First-principles data

When the removal of one surface atom as NH3(g) on initially bare NbN(100), after adsorbing 5.2 H per nm² (0.78 nm² cell) is calculated with RPBE//r2SCAN+rVV10 (remark: not checked against measurements; a rebuilt layer, which a real surface needn't reach; an upper bound), the removal energy (at the easiest site found, with any ligands taken from the surface) is 0.69 eV.

When the removal of one surface atom as LaF3(g) on rearranged form of fluorinated hexagonal La2O3(0001), with F, after adsorbing 6.7 HF per nm² (1.20 nm² cell) is calculated with r2SCAN+rVV10 (remark: not checked against measurements; a rebuilt layer, which a real surface needn't reach; an upper bound), the removal energy (at the easiest site found, with any ligands taken from the surface) is 5.59 eV.

When the removal of one surface atom as CBr4(g) on diamond(100)-(2×1), with one H on each dimer atom, after replacing 7.9 H per nm² by Br (1.01 nm² cell) is calculated with rev-vdW-DF2//r2SCAN+rVV10 (remark: not checked against measurements; an upper bound), the removal energy (at the easiest site found, with any ligands taken from the surface) is 8.88 eV.

When the removal of one surface atom as SiF4(g) on α-quartz SiO2 (0001) carrying 9.7 F/nm² and an adsorbed HF coverage of 1.4 per nm² (1.44 nm² cell) is calculated with r2SCAN+rVV10 (remark: not checked against measurements; a rebuilt layer, which a real surface needn't reach; an upper bound), the removal energy (at the easiest site found, with any ligands taken from the surface) is 2.21 eV.

We ran r2SCAN+rVV10 on the removal of one surface atom as WO2F2(g) on initially bare m-WO3(001) after adsorption of 3.7 HF/nm² (1.08 nm² cell) (remark: not checked against measurements; an upper bound) and found that its removal energy (at the easiest site found, with any ligands taken from the surface) is 4.36 eV.

We ran r2SCAN+rVV10 on the removal of one surface atom as MoBr5(g) on Br/Mo(100) with 15.2 Br atoms nm⁻² adsorbed on the originally clean surface (0.79 nm² cell) (remark: not checked against measurements; a rebuilt layer, which a real surface needn't reach; an upper bound; r2SCAN+rVV10's magnetism here may be an artefact) and found that its removal energy (at the easiest site found, with any ligands taken from the surface) is 1.81 eV.

When the removal of one surface atom as GaCl3(g) on GaAs(110) (initially clean) + 4.4 HCl(ads) per nm² (1.35 nm² cell) is calculated with RPBE//r2SCAN+rVV10 (remark: not checked against measurements; an upper bound), the removal energy (at the easiest site found, with any ligands taken from the surface) is 1.94 eV.

When the removal of one surface atom as H2O(g) on rearranged form of hydroxylated tetragonal SrTiO3(001), SrO-ended, with OH that bridge two Sr and lattice OH, after adsorbing 6.6 HF per nm² (1.21 nm² cell) is calculated with HSE06//r2SCAN+rVV10 (remark: not checked against measurements; a rebuilt layer, which a real surface needn't reach; an upper bound), the removal energy (at the easiest site found, with any ligands taken from the surface) is 0.61 eV.

When the removal of one surface atom as SiBr4(g) on bare buckled-dimer Si(100), p(2×2) cell, following HBr adsorption to 5.1 × 10¹⁴ molecules cm⁻² (1.18 nm² cell) is calculated with HSE06//r2SCAN+rVV10 (remark: not checked against measurements; a rebuilt layer, which a real surface needn't reach; an upper bound), the removal energy (at the easiest site found, with any ligands taken from the surface) is 2.54 eV.

When the removal of one surface atom as SiH4(g) on initially unpassivated 4H-SiC(11-20) with 7.5 nm⁻² adsorbed H (1.07 nm² cell) is calculated with r2SCAN+rVV10 (remark: not checked against measurements; an upper bound), the removal energy (at the easiest site found, with any ligands taken from the surface) is 7.55 eV.

We ran RPBE//r2SCAN+rVV10 on the removal of one surface atom as Ir(g) on I/Ir(100) with 6.8 I atoms nm⁻² adsorbed on the originally clean surface (1.18 nm² cell) (remark: not checked against measurements; an upper bound) and found that its removal energy (at the easiest site found, with any ligands taken from the surface) is 6.61 eV.

We ran rev-vdW-DF2//r2SCAN+rVV10 on the removal of one surface atom as NO(g) on initially bare ZrN(100), after replacing 4.8 N per nm² by 2 O each (0.84 nm² cell) (remark: not checked against measurements; a rebuilt layer, which a real surface needn't reach; an upper bound) and found that its removal energy (at the easiest site found, with any ligands taken from the surface) is 9.21 eV.

We ran r2SCAN+rVV10 on the removal of one surface atom as Rh(g) on I/Rh(111) with 1.3 I atoms nm⁻² adsorbed on the originally clean surface (0.75 nm² cell) (remark: not checked against measurements; an upper bound; its electronic state is in doubt; r2SCAN+rVV10's magnetism here may be an artefact) and found that its removal energy (at the easiest site found, with any ligands taken from the surface) is 6.98 eV.

We ran rev-vdW-DF2//r2SCAN+rVV10 on the removal of one surface atom as Ta(g) on cubic TaN(100) from a bare start, with 5.2 N per nm² substituted, each by 2 O (0.77 nm² cell) (remark: not checked against measurements; a rebuilt layer, which a real surface needn't reach; an upper bound; r2SCAN+rVV10's magnetism here may be an artefact; the slab may be too thin; the starting surface has a lower form) and found that its removal energy (at the easiest site found, with any ligands taken from the surface) is 11.98 eV.

We ran RPBE//r2SCAN+rVV10 on the removal of one surface atom as SiBr4(g) on Br/CoSi2(111) (Si-Co-Si trilayer termination) at 12.8 Br nm⁻², from the clean surface (1.10 nm² cell) (remark: not checked against measurements; a rebuilt layer, which a real surface needn't reach; an upper bound) and found that its removal energy (at the easiest site found, with any ligands taken from the surface) is -1.58 eV.

We ran r2SCAN+rVV10 on the removal of one surface atom as GaF3(g) on GaN(10-10), with one OH on each top Ga and one H on each top N, after adsorbing 4.1 HF per nm² (0.99 nm² cell) (remark: not checked against measurements; a rebuilt layer, which a real surface needn't reach; an upper bound) and found that its removal energy (at the easiest site found, with any ligands taken from the surface) is 6.28 eV.

We ran RPBE//r2SCAN+rVV10 on the removal of one surface atom as H2O(g) on clean (110) surface of rutile-phase SnO2 following HBr adsorption to a coverage of 2.3 molecules/nm² (1.29 nm² cell) (remark: not checked against measurements; an upper bound; sensitive to the slab's thickness) and found that its removal energy (at the easiest site found, with any ligands taken from the surface) is 2.69 eV.

When the removal of one surface atom as CuF(g) on F/Cu(100) with 23.7 F atoms nm⁻² adsorbed on the originally clean surface (1.01 nm² cell) is calculated with RPBE//r2SCAN+rVV10 (remark: not checked against measurements; a rebuilt layer, which a real surface needn't reach; an upper bound), the removal energy (at the easiest site found, with any ligands taken from the surface) is 1.78 eV.

We ran rev-vdW-DF2//r2SCAN+rVV10 on the removal of one surface atom as AlO(g) on initially bare RuAl(110), after adsorbing 4.0 O per nm² (1.00 nm² cell) (remark: not checked against measurements; a rebuilt layer, which a real surface needn't reach; an upper bound; r2SCAN+rVV10's magnetism here may be an artefact) and found that its removal energy (at the easiest site found, with any ligands taken from the surface) is 7.76 eV.

We ran RPBE//r2SCAN+rVV10 on the removal of one surface atom as AlF3(g) on (1-102)-oriented α-Al2O3 with 4.1 HF/nm² adsorbed on a previously adsorbate-free surface (1.22 nm² cell) (remark: not checked against measurements; an upper bound) and found that its removal energy (at the easiest site found, with any ligands taken from the surface) is 4.86 eV.

When the removal of one surface atom as Al(g) on initially bare Al(100), after adsorbing 6.3 N per nm² (1.27 nm² cell) is calculated with rev-vdW-DF2//r2SCAN+rVV10 (remark: not checked against measurements; a rebuilt layer, which a real surface needn't reach; an upper bound), the removal energy (at the easiest site found, with any ligands taken from the surface) is 3.53 eV.

We ran rev-vdW-DF2//r2SCAN+rVV10 on the removal of one surface atom as AuCl(g) on Cl/Au(111) with 20.6 Cl atoms nm⁻² adsorbed on the originally clean surface (0.87 nm² cell) (remark: not checked against measurements; a lower structure may exist; a rebuilt layer, which a real surface needn't reach; an upper bound) and found that its removal energy (at the easiest site found, with any ligands taken from the surface) is 3.08 eV.

When the removal of one surface atom as VCl(g) on initially clean VN(100) with 6.0 nm⁻² of N replaced, each by 3 Cl (0.67 nm² cell) is calculated with r2SCAN+rVV10 (remark: not checked against measurements; a rebuilt layer, which a real surface needn't reach; an upper bound; its electronic state is in doubt), the removal energy (at the easiest site found, with any ligands taken from the surface) is 5.35 eV.

When the removal of one surface atom as InF(g) on InP(110) slab, initially bare, with F surface coverage of 2.7 atoms per square nanometre (1.47 nm² cell) is calculated with RPBE//r2SCAN+rVV10 (remark: not checked against measurements; a rebuilt layer, which a real surface needn't reach; an upper bound), the removal energy (at the easiest site found, with any ligands taken from the surface) is 1.62 eV.